Calculated properties

Formula & Space group & System & Functional & Remark & Result \\
\hline
Nb2C (diniobium carbide) & P-3m1, trigonal & native C interstitial & r2SCAN meta-GGA & - & binding energy Eb of one inserted C atom 0.88 eV; ΔV on adding one C atom 3.2 Å3; ΔM_tot of the cell on adding one C atom 0.00 μB \\
LTO lanthanum cuprate & - & - & r2SCAN+rVV10 & - & mean surface energy of the equilibrium morphology 1.31 J/m2; percentage of total facet area from the dominant form in the equilibrium morphology 21 %; flatness of the equilibrium crystal shape 1.057; elongation of the crystal's equilibrium form 1.09; formation energy of a 5 nm nanoparticle -2.775 eV per atom \\
Rh4MgSc2Ge3 & P-4m2, tetragonal & - & r2SCAN meta-GGA & - & crystal density 7.31 g/cm³; energy relative to competing phases 167 meV atom⁻¹; cohesive energy 5.06 eV per atom; DOS at the Fermi level 0.57 per eV per atom \\
Pb4SnSe5 & R-3m & - & r2SCAN+rVV10 & - & crystal density 7.82 g/cm³; energy relative to competing phases 10 meV atom⁻¹; cohesive energy 3.56 eV per atom \\
EuAl12O19 & P63mc & - & r2SCAN meta-GGA & - & crystal density 4.38 g/cm³; energy relative to competing phases -6 meV atom⁻¹; cohesive energy 6.41 eV per atom \\
SnTiO4 & Cmmm, orthorhombic & - & r2SCAN+rVV10 & - & atomic volume 11.2 Å3/atom \\
GaFe6B2 & Immm, orthorhombic & interstitial Co atom & r2SCAN meta-GGA & with the framework broken & binding energy Eb of one inserted Co atom -1.68 eV \\
Pd4Ca3Si4 (015) & Immm, orthorhombic & - & r2SCAN meta-GGA & - & surface energy σ 1.12 J/m2 \\
Ru3Sr2O8 & C2/m, monoclinic & - & r2SCAN meta-GGA & - & crystal density 5.60 g/cm³; energy relative to competing phases 39 meV atom⁻¹; cohesive energy 5.29 eV per atom \\
ZnAg2GeTe4 & I-42m, tetragonal & - & r2SCAN meta-GGA & - & crystal density 5.86 g/cm³; energy relative to competing phases 30 meV atom⁻¹; cohesive energy 2.71 eV per atom \\
Li2MgCdP2 & P-4m2 & - & r2SCAN+rVV10 & - & net magnetization 0.00 Bohr magnetons per atom \\
Hf2Sn & I4/mcm & - & r2SCAN meta-GGA & - & heat of formation -0.34 eV per atom \\
SnZn31O16Se16 & C2, monoclinic & - & r2SCANh & - & atomic volume 16.6 Å3/atom \\
Cd3HgS4 (211) & P-43m, cubic & - & r2SCAN+rVV10 & - & surface energy σ 0.61 J/m2 \\
BaB2S3O13 & Pnma, orthorhombic & - & r2SCAN meta-GGA & - & net magnetization 0.00 Bohr magnetons per atom \\
BaCaSn2 & Amm2 & - & r2SCAN meta-GGA & - & net magnetization 0.00 Bohr magnetons per atom \\